With DFT (LDA), we obtain for Ti4Ta2MoWSi8 in Amm2 (remark: doubtful: it includes the strain energy of another functional's geometry) an energy of mixing ΔE_mix (reference states: Ti₂TaMoSi₄ and Ti₂TaWSi₄, both in space group Pmm2) of -0.270 meV/atom.